1. gas-phase SiH3 elimination from Ga(SiH3)3⁻ yielding Ga(SiH3)2⁻: ωB97M-V//ωB97X-D3(BJ) (remark: not checked against measurements) dissociation energy (T = 0 K) 2.33 eV
2. unimolecular decomposition of the free ZrCl3(O2CH) cation to Cl + ZrCl2(O2CH)⁺: ωB97M-V//ωB97X-D3(BJ) (remark: not checked against measurements) dissociation energy (T = 0 K) 1.16 eV
3. gas-phase dissociation FeCpH(CO)⁺ (rearranged) → FeCpH + CO⁺: ωB97M-V//ωB97X-D3(BJ) (remark: not checked against measurements) dissociation energy (T = 0 K) 8.01 eV
4. gas-phase dissociation GeCl2(PMe3)⁺ → GeCl2⁺ + PMe3: ωB97M-V//ωB97X-D3(BJ) (remark: not checked against measurements) dissociation energy (T = 0 K) 3.40 eV
5. gas-phase dissociation nPrCOOH⁺ (rearranged) → nPr⁺ (rearranged) + HOCO, parent molecule: butyric acid: ωB97M-V//ωB97X-D3(BJ) (remark: not checked against measurements) dissociation energy (T = 0 K) 1.81 eV
6. gas-phase dissociation Si(NMe2)3(OMe)⁺ → Si(NMe2)2(OMe) + NMe2⁺: ωB97M-V//ωB97X-D3(BJ) (remark: not checked against measurements; a ground state's spin is unsure; the ion is taken intact, though it has a lower isomer) dissociation energy (T = 0 K) 5.89 eV
7. gas-phase dissociation CH2=CMeCOOMe⁺ → CH3C(CH2)CO2 + CH3⁺, parent molecule: methyl methacrylate: ωB97M-V//ωB97X-D3(BJ) (remark: not checked against measurements) dissociation energy (T = 0 K) 4.10 eV
8. gas-phase dissociation SiCl(OMe)⁻ → Si(OMe) + Cl⁻: ωB97M-V//ωB97X-D3(BJ) (remark: not checked against measurements) dissociation energy (T = 0 K) 1.49 eV
9. removal of one neutral bromine atom from gaseous HfBr3⁻ to leave HfBr2⁻: ωB97M-V//ωB97X-D3(BJ) (remark: not checked against measurements) dissociation energy (T = 0 K) 4.31 eV
10. the gas-phase dissociation WF5(NEt2)⁺ → WF5⁺ + NEt2: ωB97M-V//ωB97X-D3(BJ) (remark: not checked against measurements; the ion is at best metastable) dissociation energy (T = 0 K) 3.17 eV
11. unimolecular decomposition of the free TiOF cation to F + TiO⁺: ωB97M-V//ωB97X-D3(BJ) (remark: not checked against measurements) dissociation energy (T = 0 K) 4.75 eV
12. gas-phase dissociation Sn(SiH3)3⁺ → Sn(SiH3)2⁺ (rearranged) + SiH3: ωB97M-V//ωB97X-D3(BJ) (remark: not checked against measurements) dissociation energy (T = 0 K) 2.61 eV
13. the gas-phase dissociation As(SiH3)3⁺ → As(SiH3)2⁺ (rearranged) + SiH3: ωB97M-V//ωB97X-D3(BJ) (remark: not checked against measurements) dissociation energy (T = 0 K) 2.69 eV
14. the gas-phase dissociation TaF4(NHtBu)⁺ → TaF4 + NHtBu⁺ (rearranged): ωB97M-V//ωB97X-D3(BJ) (remark: not checked against measurements; the ion is at best metastable) dissociation energy (T = 0 K) -0.16 eV
15. gas-phase dissociation Rh(thd)(CO)⁻ → Rh(CO) + thd⁻, thd: 2,2,6,6-tetramethyl-3,5-heptanedionato: ωB97M-V//ωB97X-D3(BJ) (remark: not checked against measurements) dissociation energy (T = 0 K) 2.12 eV
16. gas-phase NH2 elimination from MgBr(NH2)⁻ yielding MgBr⁻: ωB97M-V//ωB97X-D3(BJ) (remark: not checked against measurements) dissociation energy (T = 0 K) 2.45 eV
17. gas-phase dissociation GeHMeCl2⁻ → GeHMeCl⁻ + Cl: ωB97M-V//ωB97X-D3(BJ) (remark: not checked against measurements) dissociation energy (T = 0 K) 2.83 eV
18. the gas-phase dissociation CHF2O⁺ (rearranged) → COF2⁺ + H, parent molecule: difluoromethoxy radical: ωB97M-V//ωB97X-D3(BJ) (remark: not checked against measurements) dissociation energy (T = 0 K) 5.71 eV
19. CF2CFCF + F⁺ dissociation channel of isolated CF2CFCF2⁺, parent molecule: pentafluoroallyl radical: ωB97M-V//ωB97X-D3(BJ) (remark: not checked against measurements) dissociation energy (T = 0 K) 14.01 eV
20. GaI2 + F⁺ dissociation channel of isolated GaFI2⁺: ωB97M-V//ωB97X-D3(BJ) (remark: not checked against measurements) dissociation energy (T = 0 K) 12.56 eV
21. the gas-phase dissociation CHF2OCH3⁻ (in loosely held pieces) → CH3OCF2⁻ (rearranged) + H, parent molecule: difluoromethyl methyl ether: ωB97M-V//ωB97X-D3(BJ) (remark: not checked against measurements; the ion is at best metastable) dissociation energy (T = 0 K) 0.42 eV
22. gas-phase reaction WO2Cl2⁻ → WO2Cl + Cl⁻: ωB97M-V//ωB97X-D3(BJ) (remark: not checked against measurements) dissociation energy (T = 0 K) 3.27 eV
23. gas-phase dissociation VO(OiPr)2⁻ → V(OiPr)2⁻ + O: ωB97M-V//ωB97X-D3(BJ) (remark: not checked against measurements) dissociation energy (T = 0 K) 6.71 eV
24. unimolecular decomposition of the free TaF4(OH) cation to F + TaF3(OH)⁺: ωB97M-V//ωB97X-D3(BJ) (remark: not checked against measurements) dissociation energy (T = 0 K) 1.47 eV